Simulation summary

At the PET-OMAD-S (machine-learned potential) level, a nanosheet of Pb4Te3Se (remark: doubtful: the cell and its end members may not have kept one structure) shows a mixing energy relative to isostructural PbSe and PbTe sheets of 12.57 meV per atom.
According to PET-OMAD-S (machine-learned potential), a nanosheet of Pb4TeSe3 (remark: doubtful: the cell and its end members may not have kept one structure) has a mixing energy relative to isostructural PbSe and PbTe sheets of 14.77 meV per atom.